Cs3Th2PuSe6 (C2/m) by r2SCAN+rVV10 => net spin moment 0.54 Bohr magnetons per atom
C5H5CuIN3O2 (P21/c) by r2SCAN+rVV10 => average QTAIM atomic volume of Cu 14.2 Å^3, average QTAIM atomic volume of C 8.9 Å^3, average QTAIM atomic volume of O 16.4 Å^3, average QTAIM atomic volume of N 11.8 Å^3, average QTAIM atomic volume of H 4.7 Å^3, average QTAIM atomic volume of I 42.0 Å^3
NaCaNi (P-3m1) by DFT (r2SCAN) => dNN(Ni–Ni) 2.28 Å, minimum calcium–nickel bond distance d_min 2.94 Å, dNN(Na–Na) 3.79 Å
FrRb2TaTe4 (I-42m) by hybrid DFT (HSE06) => calculated band-gap energy 2.02 eV
Bi2Mo3O12 (C2/c) by DFT (r2SCAN) => shear modulus 26.5 GPa, Young modulus 67.0 GPa, Poisson ratio 0.26, crystal density 6.08 g/cc, bulk modulus B 44.6 GPa, universal anisotropic index 0.79; vs measured: Bi2Mo3O12 (α, P21/c): density 6.14 g/cm³ (298 K, observed density)
Ir2Ga3 (P-3m1) by DFT (r2SCAN) => V/N 15.7 A^3/atom
La5Si2Te (I4/mcm) by DFT (r2SCAN) => V/N 30.2 A^3/atom
ordered SrGa0.5Al3.5 (P-4m2) by DFT (r2SCAN) => plasma frequency 4.12 eV, RMS Fermi velocity 8.29 ×10⁵ m/s, product of resistivity and mean free path 26.0 ×10⁻¹⁶ Ω m², minimum plasma frequency 2.07 eV, ωp,max 4.82 eV, resistivity × MFP along the best axis 19.5 ×10⁻¹⁶ Ω m²
C16H6CoN10 (P21/c) by r2SCAN+rVV10 => net spin moment 0.00 Bohr magnetons per atom
Sc7Mg2Co2 (Imm2) by DFT (r2SCAN) => density of states at the Fermi level 0.80 per eV per atom
CaNpO4 (C2/m) by DFT (r2SCAN) => CBM effective mass 9.40 m_e
Ho2Cu(SO4)2(TeO3)2 (P-1) by r2SCAN+U (remark: 4f levels left out) => energy above the ground-state hull 0.0 meV/atom, crystal density 5.61 g/cc, net moment of the non-4f electrons 0.00 μB per formula unit, formation energy with SOC -2.093 eV/atom
CeAm5N6 (C2/m) by DFT (r2SCAN) => average QTAIM atomic volume of Ce 17.2 Å^3, average QTAIM atomic volume of Am 18.2 Å^3, average QTAIM atomic volume of N 13.6 Å^3
Ni2Au3Zn4 (C2/m) by DFT (r2SCAN) => V/N 14.1 A^3/atom
CmAs (Fm-3m) by r2SCAN+rVV10 => μCm 6.80 Bohr magnetons, on-site magnetic moment m_As -0.12 Bohr magnetons
Na2Ba3Cr4F20 (P21/c) by r2SCAN+U => opposite-spin valence band edge below the VBM 2.19 eV, spin splitting between the conduction band edges 0.95 eV